compound  case  functional  remark  result
F-exchanged β-Si3N4(0001) (6.0 NH2 and 6.0 NH per nm², 6.0 NH2→F exchanges per nm²)  one impact of a neutral 25 eV Ar atom, θ = 0° from the surface normal, impact parameter b = 0.14 Å (H, height 0.7 Å) and 0.53 Å (N, depth 0.2 Å), T_slab = 0 K, depth = 0 at the topmost host atom, negative above  r2SCAN molecular dynamics  the total energy wasn't well conserved; one trajectory, not a mean  gain in potential energy (at 43.9 fs) 15.05 eV; gain in potential energy (at 73.1 fs) 16.27 eV; gain in potential energy (at 114.6 fs) 9.92 eV; gain in potential energy (at 144.5 fs) 8.34 eV; gain in potential energy (at 158.2 fs) 8.41 eV; gain in potential energy (at 185.9 fs) 6.38 eV
initially adsorbate-free Al(100) slab with Cl added at an areal density of 6.3 nm⁻²  recoil ejection of AlCl from the surface, kick along the outward normal to the group fragment of 1 Al and 1 Cl as a whole with ligands that it shared with its neighbours, which has 7 Al-Al and 1 Cl-Al bonds to the surface and whose Al lies 5.03 Å below the highest atom, 1.27 nm² cell at 0 K, one trajectory after a recoil of 4.885 eV  r2SCAN molecular dynamics  -  gain in potential energy (at 14.59 fs) 0.39 eV; gain in potential energy (at 26.99 fs) 0.99 eV; gain in potential energy (at 43.02 fs) 1.76 eV; gain in potential energy (at 63.32 fs) 2.45 eV; gain in potential energy (at 86.59 fs) 3.10 eV; gain in potential energy (at 109.96 fs) 3.38 eV
initially adsorbate-free Cu(111) slab with S added at an areal density of 13.7 nm⁻²  recoil ejection of S from the surface, PKA: outermost S with 4 S–Cu bonds to the surface, E_PKA = 7.492 eV, direction: outward normal, cell: 0.66 nm², temperature: 0 K, one trajectory  r2SCAN molecular dynamics  -  gain in potential energy (at 127.1 fs) 6.18 eV
GaN(0001), with three Cl for every four top Ga atoms  one impact of a neutral 25 eV Ar atom, incident along the normal, aimed at a point 0.1 Å from the highest Ga atom, on a line that passes 1.78 Å from Cl 1.8 Å above the top and 1.85 Å from Cl 1.8 Å above the top, slab at 0 K, depths below the host's highest atom, negative above it  r2SCAN molecular dynamics  the total energy wasn't well conserved; one trajectory, not a mean  gain in potential energy (at 1.2 fs) -0.02 eV; gain in potential energy (at 7.1 fs) 0.09 eV; gain in potential energy (at 13 fs) 0.93 eV; gain in potential energy (at 19.2 fs) 4.01 eV; gain in potential energy (at 26.1 fs) 8.14 eV; gain in potential energy (at 34.1 fs) 7.79 eV
W(110) surface, bare before 14.2 F per nm² were added  one impact of a neutral 25 eV Ar atom, normal incidence, trajectory passing 1.68 Å from a F atom 1.6 Å above the top and 1.37 Å from a F atom 1.3 Å above the top, slab at 0 K, depth measured down from the host's highest atom, negative above it  r2SCAN molecular dynamics  one trajectory, not a mean  gain in potential energy (at 1.2 fs) -0.03 eV; gain in potential energy (at 7.1 fs) 0.10 eV; gain in potential energy (at 13 fs) 1.25 eV; gain in potential energy (at 19.1 fs) 5.15 eV; gain in potential energy (at 27.1 fs) 7.68 eV; gain in potential energy (at 38.5 fs) 17.62 eV
bare amorphous Al2O3  one impact of a neutral 15 eV Ar atom, incident along the normal, on a line that passes 0.79 Å from O 0.6 Å below the top and 0.88 Å from Al 1.2 Å below the top, slab at 0 K, depths below the host's highest atom, negative above it  r2SCAN molecular dynamics  the total energy wasn't well conserved; one trajectory, not a mean; a learned potential made the glass  gain in potential energy (at 70.8 fs) 6.63 eV; gain in potential energy (at 93.1 fs) 6.40 eV; gain in potential energy (at 117.1 fs) 6.64 eV; gain in potential energy (at 159.1 fs) 6.59 eV; gain in potential energy (at 537.1 fs) 2.40 eV
p(2×2)-reconstructed clean Si(100) with buckled dimers  one impact of a neutral 25 eV Xe atom, incident perpendicular to a 0 K slab, targeted 0.1 Å from the uppermost Si atom, undeflected path passing 0.10 Å from a top Si atom and 1.82 Å from one 1.4 Å below the top, depths positive below and negative above the uppermost host atom  r2SCAN molecular dynamics  one trajectory, not a mean  gain in potential energy (at 59.4 fs) 3.56 eV; gain in potential energy (at 75.9 fs) 7.64 eV; gain in potential energy (at 153.5 fs) 17.08 eV; gain in potential energy (at 278.4 fs) 15.39 eV; gain in potential energy (at 422.4 fs) 12.00 eV; gain in potential energy (at 509.4 fs) 10.35 eV
bare Si0.5Ge0.5(100)-p(2×2) with asymmetric dimers  one impact of a neutral 50 eV Ar atom, incident along the normal, aimed at a point 0.1 Å from the highest atom, which is Ge, on a line that passes 0.09 Å from Ge at the top and 1.84 Å from Ge 1.7 Å below the top, slab at 0 K, depths below the host's highest atom, negative above it  r2SCAN molecular dynamics  one trajectory, not a mean  gain in potential energy (at 33.7 fs) 2.77 eV; gain in potential energy (at 47.3 fs) 6.63 eV; gain in potential energy (at 89 fs) 12.39 eV; gain in potential energy (at 466.4 fs) 12.93 eV
initially clean Ge(100)-p(2×2) (asymmetric dimers) with 1.6 O/nm² added  recoil ejection of Ge from the surface, Ge launched straight out along the surface normal, E_recoil = 5.984 eV, 3×Ge-Ge + 2×Ge-O bonds, 0.82 Å under the highest atom, A = 1.28 nm², T = 0 K, one run  r2SCAN molecular dynamics  -  gain in potential energy (at 146.99 fs) 4.81 eV; gain in potential energy (at 197.99 fs) 5.03 eV; gain in potential energy (at 257.98 fs) 5.01 eV
clean Mo(110) surface  one impact of a neutral 25 eV Ar atom, incident perpendicular to a 0 K slab, targeted 0.1 Å from the uppermost Mo atom, undeflected path passing 0.10 Å from a top Mo atom and 1.47 Å from one 2.1 Å below the top, depths positive below and negative above the uppermost host atom  r2SCAN molecular dynamics  one trajectory, not a mean  gain in potential energy (at 1.2 fs) -0.03 eV; gain in potential energy (at 7.1 fs) -0.03 eV; gain in potential energy (at 13 fs) 0.09 eV; gain in potential energy (at 19 fs) 1.20 eV; gain in potential energy (at 25.5 fs) 12.72 eV; gain in potential energy (at 28.5 fs) 18.77 eV
bare tetragonal SrTiO3(001), SrO-ended  recoil ejection of O from the surface, kick along the outward normal to the O atom, which has 1 O-Ti and 4 O-Sr bonds to the surface and is outermost, 1.21 nm² cell at 0 K, one trajectory after a recoil of 10.05 eV  r2SCAN molecular dynamics  the fragment may still share charge with the slab where its flight was stopped  gain in potential energy (at 45.57 fs) 6.45 eV; gain in potential energy (at 53.79 fs) 7.13 eV
initially bare monoclinic HfO2(-111), then modified (O replaced by S: 5.3 per nm²)  recoil ejection of HfS3 from the surface, kick along the outward normal to the group HfS3 as a whole with ligands that it shared with its neighbours, which has 3 Hf-O and 5 S-Hf bonds to the surface and whose Hf lies 1.44 Å below the highest atom, 1.31 nm² cell at 0 K, one trajectory after a recoil of 17.5 eV  r2SCAN molecular dynamics  -  gain in potential energy (at 176.72 fs) 13.73 eV; gain in potential energy (at 194.71 fs) 13.05 eV; gain in potential energy (at 223.99 fs) 12.44 eV; gain in potential energy (at 271.9 fs) 13.15 eV
wurtzite ZnO(10-10), initially bare, with O replaced by 2 F at 0.7 per nm²  recoil ejection of ZnF from the surface, E_kick = 8.314 eV away from the surface along its normal, on ZnF as a whole incl. bridging ligands, single run, 2 Zn-O, 1 Zn-F and 1 F-Zn anchoring bonds, Zn 1.36 Å below the topmost atom, 1.34 nm² cell, 0 K  r2SCAN molecular dynamics  -  gain in potential energy (at 13.54 fs) 1.11 eV; gain in potential energy (at 24.92 fs) 2.39 eV; gain in potential energy (at 40.88 fs) 4.08 eV; gain in potential energy (at 62.09 fs) 5.50 eV; gain in potential energy (at 88.87 fs) 5.93 eV; gain in potential energy (at 124.86 fs) 6.07 eV
monolayer of MoS2 to which 1.4 H per nm² have been added  recoil ejection of SH from the surface, 3.371 eV center-of-mass recoil of SH along the outward normal, with its S atom 1.06 Å below the highest atom and 3 S-Mo bonds to the substrate, cell area 1.40 nm², T = 0 K, one trajectory  r2SCAN molecular dynamics  -  gain in potential energy (at 13.64 fs) 0.83 eV; gain in potential energy (at 26.84 fs) 1.54 eV; gain in potential energy (at 46.64 fs) 2.12 eV; gain in potential energy (at 71.46 fs) 2.60 eV; gain in potential energy (at 106.66 fs) 2.77 eV
bare Ni(111)  recoil ejection of Ni from the surface, kick along the outward normal to the Ni atom, which has 9 Ni-Ni bonds to the surface and is outermost, 0.62 nm² cell at 0 K, one trajectory after a recoil of 6.479 eV  r2SCAN molecular dynamics  -  gain in potential energy (at 12.95 fs) 0.67 eV; gain in potential energy (at 23.6 fs) 1.40 eV; gain in potential energy (at 37.53 fs) 2.41 eV; gain in potential energy (at 50.78 fs) 3.37 eV; gain in potential energy (at 69.83 fs) 4.41 eV; gain in potential energy (at 93.97 fs) 5.20 eV
bare Pt(111)  one impact of a neutral 4 eV Xe atom, incident at 45° from the normal, on a line that passes 0.89 Å from Pt at the top and 1.11 Å from Pt at the top, slab at 0 K, depths below the host's highest atom, negative above it  r2SCAN molecular dynamics  one trajectory, not a mean  gain in potential energy (at 400.4 fs) 0.77 eV
rearranged form of fluorinated β-Ga2O3(010), with terminal F and bridging F  recoil ejection of GaF from the surface, E_kick = 14.49 eV away from the surface along its normal, on GaF as a whole incl. bridging ligands, single run, 2 Ga-O, 3 Ga-F and 1 F-Ga anchoring bonds, Ga 1.57 Å below the topmost atom, 1.37 nm² cell, 0 K  r2SCAN molecular dynamics  -  gain in potential energy (at 9.47 fs) 1.75 eV; gain in potential energy (at 20.1 fs) 3.26 eV; gain in potential energy (at 32.06 fs) 5.04 eV; gain in potential energy (at 44.54 fs) 5.71 eV; gain in potential energy (at 62.05 fs) 6.70 eV; gain in potential energy (at 83.26 fs) 6.54 eV
initially bare diamond(100), with symmetric dimers (2×1), then modified (added F: 15.8 per nm²)  recoil ejection of F from the surface, kick along the outward normal to the F atom, which has 1 F-C bond to the surface and is outermost, 1.01 nm² cell at 0 K, one trajectory after a recoil of 5.482 eV  r2SCAN molecular dynamics  -  gain in potential energy (at 7.74 fs) 1.86 eV; gain in potential energy (at 18.48 fs) 3.91 eV; gain in potential energy (at 36.38 fs) 4.59 eV; gain in potential energy (at 59.78 fs) 4.77 eV; gain in potential energy (at 88.37 fs) 4.79 eV
bare TiN(100) slab  one impact of a neutral 25 eV Xe atom, incidence angle 0°, b = 1.08 Å from the topmost N and b = 1.12 Å from Ti 0.2 Å below the top, T_slab = 0 K, depth below the uppermost host atom, negative above  r2SCAN molecular dynamics  one trajectory, not a mean  gain in potential energy (at 60.6 fs) 12.35 eV; gain in potential energy (at 102.7 fs) 19.36 eV; gain in potential energy (at 175.7 fs) 11.92 eV; gain in potential energy (at 198.1 fs) 8.27 eV; gain in potential energy (at 216.1 fs) 5.81 eV; gain in potential energy (at 250.6 fs) 6.25 eV
clean MgO(100) after replacing O with 2 Cl at 5.7 nm⁻²  recoil ejection of MgCl from the surface, whole MgCl group kicked away from the surface along its normal, ligands shared with neighbours included, 5 Mg-Cl and 1 Cl-Mg surface bonds, Mg 1.42 Å below the topmost atom, 1.41 nm² slab cell at 0 K, single trajectory, 7.92 eV recoil  r2SCAN molecular dynamics  -  gain in potential energy (at 88.63 fs) 3.85 eV; gain in potential energy (at 113.99 fs) 3.73 eV; gain in potential energy (at 140.81 fs) 4.02 eV; gain in potential energy (at 170.06 fs) 4.49 eV; gain in potential energy (at 208.69 fs) 4.48 eV; gain in potential energy (at 258.55 fs) 4.46 eV
bare In0.5Ga0.5As(110) slab  recoil ejection of In from the surface, one run with a 9.646 eV kick on the In atom 0.71 Å under the highest atom, 3-fold In-As bonded to the surface, 50° from the outward normal at a random open azimuth, 1.46 nm² surface cell at 0 K  r2SCAN molecular dynamics  may be off, as the trajectory didn't conserve energy well  gain in potential energy (at 164.8 fs) 3.15 eV; gain in potential energy (at 193.19 fs) 3.70 eV; gain in potential energy (at 228.95 fs) 4.30 eV; gain in potential energy (at 269.92 fs) 4.48 eV
α-cristobalite SiO2(101) with 4.9 single silanols per nm², after adding 2.5 HCl per nm²  one impact of a neutral 25 eV Ar atom, incident along the normal, on a line that passes 1.64 Å from O 0.3 Å below the top and 1.97 Å from H at the top, slab at 0 K, depths below the host's highest atom, negative above it  r2SCAN molecular dynamics  the total energy wasn't well conserved; one trajectory, not a mean  gain in potential energy (at 427.7 fs) 5.09 eV; gain in potential energy (at 468.2 fs) 4.69 eV; gain in potential energy (at 549.2 fs) 4.10 eV
fluorinated bixbyite Y2O3(111), with 9.3 F per nm²  recoil ejection of O from the surface, T = 0 K, cell area A = 1.94 nm², E_recoil = 10.97 eV, outward and ⊥ surface, O bound to 3 substrate Y atoms, height −0.35 Å relative to the topmost atom, single trajectory  r2SCAN molecular dynamics  -  gain in potential energy (at 4.75 fs) 1.08 eV; gain in potential energy (at 9.96 fs) 3.50 eV; gain in potential energy (at 15.02 fs) 5.57 eV; gain in potential energy (at 22.42 fs) 7.22 eV; gain in potential energy (at 31.33 fs) 8.09 eV; gain in potential energy (at 39.61 fs) 8.54 eV
monolayer WSe2  one impact of a neutral 25 eV Ar atom, at normal incidence, aiming point 0.1 Å from the center of the largest gap between surface atoms, line of incidence 1.81 and 1.94 Å from two surface Se atoms, substrate at 0 K, depths relative to the highest substrate atom, positive into the substrate  r2SCAN molecular dynamics  one trajectory, not a mean  gain in potential energy (at 223 fs) 9.91 eV; gain in potential energy (at 306.2 fs) 11.40 eV